## monoclinic Br8CeNaSn2 (P2/m)
r2SCAN+U results
magnetic moment per atom: 0.08 Bohr magnetons per atom

## orthorhombic potassium (Cmcm)
r²SCAN results
ρλ figure of merit along the worst transport axis: 23.3 ×10⁻¹⁶ Ω m²

## C10H10Cl6N2O2U (P-1)
r2SCAN shifted to the HSE06 gap+SOC results
absorption threshold for vertical transitions at α = 1 μm⁻¹: 4.38 eV
theoretical offset of the absorption onset above the band gap: 0.29 eV
absorption threshold for vertical transitions at α = 10 μm⁻¹: 4.59 eV
α at 589 nm (direct transitions only): 0.00 per μm
ideal PCE at 0.5 μm absorber thickness (direct transitions only): 0.0 %

## triclinic BaBr8Fe2Tl (P1)
r2SCAN+U+rVV10 results
average QTAIM atomic volume of Tl: 31.9 Å3
average QTAIM atomic volume of Ba: 27.3 Å3
average QTAIM atomic volume of Fe: 13.3 Å3
average QTAIM atomic volume of Br: 39.8 Å3

## tetragonal Ba2CuPd3Sb4 (P-4m2)
r²SCAN results
Ba-5d N(EF) per eV per Ba atom: 0.39
Pd-4d N(EF) per eV per Pd atom: 0.35
Cu-3d N(EF) per eV per Cu atom: 0.16
Sb-5s N(EF) per eV per Sb atom: 0.050
Sb-5p N(EF) per eV per Sb atom: 0.58

## tetragonal AlLa6Y (P4/mmm)
r²SCAN results
free-carrier plasma energy without interband screening: 3.30 eV
lowest plasmon energy ħω_pl: 9.84 eV
plasmonic FOM (−Re ε/Im ε) at 633 nm: 0.65
solar absorptance of an opaque sample: 29 %
light transmittance τv of a 10 nm layer: 21 %
hyperbolic spectral bandwidth Δ(ħω): 0.00 eV

## monoclinic F2H5InN2 (P21/c)
r2SCAN+rVV10 results
C46: 3.6 GPa

## cubic Ba2BiInO6 (Fm-3m)
r²SCAN results
highest O NQR frequency: 2.19 MHz